Simulation summary

compound	system	method	remark	result
reaction Pt(CH3)2(cod)* + H* → Pt(CH3)(cod)* + CH4* on Pt(111)	cod: 1,5-cyclooctadiene	r²SCAN+rVV10//rev-vdW-DF2	this method puts whole depositions too far uphill	reaction energy relative to isolated adsorbed species, without coadsorbate interactions -0.34 eV
reaction MoO(acac)2* → MoO(acac)* + acac* on Mo(111)	acac: acetylacetonate	optB88-vdW//rev-vdW-DF2	this method puts whole depositions too far uphill	reaction energy relative to isolated adsorbed species, without coadsorbate interactions -0.46 eV
non-crystalline Hf2Si2O5N2	reaction Si-O + HCl → Si-Cl + H-O of one molecule with one Si-O bond, mean value for 3 representative bonds	PBE0-D3(BJ) on r²SCAN+rVV10 geometries	the same calculation in r2SCAN+rVV10 missed its lab check on reaction energies; a learned potential made the glass; the search is unsure in glasses with a metal; many such bonds gave no path; at some sites the attacked bond doesn't fully break	ΔE_rxn (vs. free molecule + empty glass, negative = favourable) 1.99 eV
(101)-oriented SiO2 in the alpha-cristobalite phase with 4.9 surface F atoms per nm²	etch step (*O)SiF3 + HF(g) + NH3(g) → *OH + NH3(g) + SiF4(g) (HF breaking the last Si-O back bond, with NH3 as the proton's relay; once the site has reacted with 2 HF), simulation cell of 1.63 nm²	HSE06-D3(BJ)//r²SCAN+rVV10	not checked against measurements	ΔE_rxn with reactants and products at infinite separation -0.16 eV; final-state energy relative to the separated reactants (products still adsorbed) -1.24 eV; energy change on desorption of both gaseous product molecules 1.08 eV
Ru(CH3)F4* + H* → RuF4* + CH4* step on the (110) surface of RuAl with mixed Al/Ru termination	-	RPBE//rev-vdW-DF2	this method puts whole depositions too far uphill	reaction energy relative to isolated adsorbed species, without coadsorbate interactions -0.44 eV
a-Si3N4 (NH2 areal density = 4.3 nm⁻², NH areal density = 4.3 nm⁻²)	etch step (*N)3SiF + HCl(g) → (*N)2SiClF + *NH (HCl breaking the Si-N back bond), 1.16 nm² slab cell, reaction at the Si with starting bonds of 1.61 Å to F and 1.74, 1.74 and 1.75 Å to N, of which the 1.74 Å one is cleaved	RPBE//r²SCAN+rVV10	not checked against measurements; its edge-sharing tetrahedra may be unusually reactive; one patch of a glass that a learned potential made; one site of one small amorphous model; the surface is metastable, as it has a lower form	energy of the product state with respect to the non-interacting reactants 0.25 eV
Mo(NH2)(PF3)* dissociation to Mo(NH2)* + PF3* on β-Mo2N(001) (Mo/N termination)	-	optB88-vdW//rev-vdW-DF2	this method puts whole depositions too far uphill	reaction energy relative to isolated adsorbed species, without coadsorbate interactions 0.38 eV
SiHF3* scission to SiF3* + H* on Si-terminated ZrSi2 (021) (axis convention c < a < b)	-	r²SCAN+rVV10//rev-vdW-DF2	not checked against measurements	reaction energy relative to isolated adsorbed species, without coadsorbate interactions -1.34 eV
non-crystalline CaMgSi2O6	reaction Si-O + NH3 → Si-NH2 + H-O of one molecule with one Si-O bond, at one 1.6 Å bond picked as typical, with the attacked Si bonded to 4 O, and the leaving O to 1 Si, 1 Mg and 1 Ca at angles of 118° and 144° to the bond	PBE0-D3(BJ) on r²SCAN+rVV10 geometries	the same calculation in r2SCAN+rVV10 missed its lab check on reaction energies; a learned potential made the glass; other bonds change too; the search is unsure in glasses with a metal	ΔE_rxn (vs. free molecule + empty glass, negative = favourable) 0.89 eV
cleavage of SiH2Cl2* into SiH2Cl* + Cl* on a Mo3Si(110) slab terminated by Si and pre-covered by 3.7 N(CH3)2 per nm²	in-plane cell area 1.35 nm²	optB88-vdW//rev-vdW-DF2	not checked against measurements; the layer rearranges into a higher form than its reference, and a lower one may exist; the search may have missed a lower arrangement of the layer	reaction energy relative to isolated adsorbed species, without coadsorbate interactions -0.05 eV
amorphous-phase InGaZnO4 with a clean, unfunctionalized surface	etch step *GaCl + *O + HCl(g) → *GaCl-Cl + *O-H (HCl splitting its H-Cl bond; once the site has reacted with 1 HCl), Ga site with starting neighbours O 1.82 Å, O 1.85 Å, O 1.87 Å, Cl 2.14 Å, cell area 1.16 nm²	r²SCAN+rVV10	not checked against measurements; one patch of a glass that a learned potential made; other bonds change too	reaction energy ΔE at the best site identified (product minus isolated reactants) -1.08 eV
CHCHCCHCCH* + O* → CHCCHCCHC* + OH* on Rh(100)	-	optB88-vdW//rev-vdW-DF2	not checked against measurements	reaction energy relative to isolated adsorbed species, without coadsorbate interactions 0.07 eV
surface decomposition of MoO2Br2* to MoO2Br* + Br* on the Si termination of Mo5Si3(110)	-	rev-vdW-DF2	this method puts whole depositions too far uphill	reaction energy relative to isolated adsorbed species, without coadsorbate interactions -0.78 eV
otherwise adsorbate-free GaN(10-10) surface	reaction N2H4(g) + H* → N2H3* + H2(g) (exchange with a surface group; the molecule's H atom bonds to the surface group's H atom, and the rest of the molecule stays on the surface) at a surface Ga atom, A = 1.32 nm² per surface cell	HSE06-D3(BJ)//r²SCAN+rVV10	not checked against measurements	energy of the separated products relative to the separated reactants -0.42 eV; reaction energy at the most stable site found, from separated reactants to separated products -1.11 eV; reaction energy excluding product desorption (separated reactants to adsorbed products) -0.64 eV; energy required to desorb the gaseous product 0.22 eV
CH3N(C)CH2CN(CH)CH3(ads) → CH3N(C)CH2CNCH3(ads) + CH(ads) on Co(0001)	-	r²SCAN+rVV10//rev-vdW-DF2	not checked against measurements; its magnetic state may differ from rev-vdW-DF2's	reaction energy relative to isolated adsorbed species, without coadsorbate interactions -0.78 eV
β-ZrF4(100) with one added ZrF4 unit	ligand transfer F* + AlCl(CH3)2 → CH3* + AlFCl(CH3), which hands CH3 to the added Zr atom (originally bonded to 6 F), 1.54 nm² cell	ωB97M-V//r²SCAN+rVV10	not checked against measurements; a surface atom is also pulled from its site; the product has a lower form	ΔE (separated reactants → separated products) 1.46 eV; E_des(product) 2.86 eV